DFT results

compound; space group; case; method; remark; result
L10 TiGa; -; -; DFT-r2SCAN; -; "length of lattice vector a 2.795 Å; c-axis length 3.952 Å"
ordered Ga₀.₁₂₅Al₀.₈₇₅N; #8; interstitial chlorine atom (Clᵢ), atomically ordered alloy; DFT-r2SCAN; -; "nearest-neighbour Cl–N distance, charge state +1 1.70 Å; nearest-neighbour Cl–Al distance, charge state -1 2.17 Å"
ligand exchange reaction [Cr(H₂O)₆]³⁺ + NO₃⁻ → [Cr(NO₃)(H₂O)₅]²⁺ + H₂O in water; -; ligand, in any protonation state: nitrate; PBE0-D3(BJ)/SMD//B3LYP-D4 with no outer waters; "the same calculation in ωB97M-V/SMD missed its lab check; the method's mean absolute error on like measurements is 8.8 log units"; base-10 logarithm of the binding constant K at 25 °C 3.9
CaCdSn; #189; relaxed using the r2SCAN functional; DFT-PBEsol; -; "Sharvin conductance per unit area through the (0001) plane 0.0916 ×10¹⁵ S/m²; Sharvin conductance per unit area through the (10-10) plane 0.118 ×10¹⁵ S/m²; Sharvin conductance per unit area through the (11-20) plane 0.118 ×10¹⁵ S/m²; Sharvin conductance per unit area through the (10-11) plane 0.108 ×10¹⁵ S/m²"